DFT results

BiInNi₂O₆ (space group R3, no. 146), neutral oxygen-site vacancy (next to 2 Ni), 40-atom cell, from the pure elements by PBEsol (remark: doubtful: the cell isn't fully relaxed) => defect formation enthalpy ΔHf 1.62 eV
NbW₂S₃Te₃ (space group Cm, no. 8), two-dimensional structure, 3 layers by rVV10 => cleavage energy 0.45 J/m^2
In4AlPSb4 (space group Imm2), (100) surface, 4.4 Å film by HSE06 => ⟨dNN⟩ 2.610 Å, film thickness t from the outermost nuclear positions 3.039 Å, shortest interatomic distance d_min 2.290 Å
Sc₂Cu₂Bi (space group P4/mbm, no. 127) by MACE-MPA-0 (machine-learned potential) => bulk modulus B0 75 GPa
InGa₂Al₂N₅ (space group I4mm, no. 107), (110) slab, 4.3 Å film by HSE06 => ⟨dNN⟩ 1.998 Å, film thickness t from the outermost nuclear positions 2.405 Å, shortest interatomic distance d_min 1.948 Å
BaIrSnGe (space group P4/nmm, no. 129), (100) slab, 8.4 Å film by r²SCAN+D3(BJ) (remark: doubtful) => electronic density of states near the Fermi level (within about 0.2 eV) 0.395 states/eV per atom
VTa₂NbC₄ (space group R3m, no. 160), (112̄0) slab, 7.7 Å film by r2SCAN => electron work function 3.91 eV
Ba₂SrZn (space group P4mm, no. 99), (110) slab, 8.5 Å film by vdW-DF2 (remark: doubtful: it includes the strain energy of another functional's geometry) => surface energy σ 0.32 J/m^2
tungsten (W) (space group Im3̄m, no. 229), substitutional tin, 1 in 54 by r²SCAN+SOC (remark: doubtful) => electronic density of states near the Fermi level (within about 0.4 eV) 0.422 states/eV per atom
PtPd6Ag (space group P4/mmm), Fe substituting for Pt, 1 in 4 by r2SCAN (remark: doubtful: the cells may be in different spin or electronic states, so their differences needn't come from the stated change) => energy of substitution -1.09 eV
Sc₈Ru₂Al (space group Cm, no. 8), scandium-site zirconium (5-fold site), 1 in 24 by OFR2 (remark: doubtful: it includes the strain energy of another functional's geometry) => energy of substitution 0.46 eV
Sc₅Ir₃ (space group P1̄, no. 2) by r2SCAN => lattice parameter a 5.858 Å, cell length b 7.435 Å, cell length c 7.856 Å
Li₃IrO₄ (space group P1̄, no. 2), lithium-site sodium (site 1 of 2), 1 in 18 by MS0 => total magnetic moment per cell 0.000 μB, largest on-site spin moment 1.106 μB
MgRhSb (space group F4̄3m, no. 216), (110) slab, 6.6 Å film by PBEsol => electronic density of states near the Fermi level (within about 0.2 eV) 0.560 states/eV per atom
Mg₃Zn₄O₇ (space group C2/m, no. 12), neutral zinc-site vacancy (site 2 of 2), 28-atom cell by HSE06 (remark: doubtful: the run may have ended in a false, metastable or unconverged electronic or spin state) => calculated largest energy gap near the Fermi level 3.438 eV, calculated energy of the lowest unoccupied state relative to the highest occupied state 0.000 eV, largest on-site spin moment 0.383 μB
NbMoAs₂ (space group Pc, no. 7) by PBEsol => Debye characteristic temperature from elastic data 447.9 K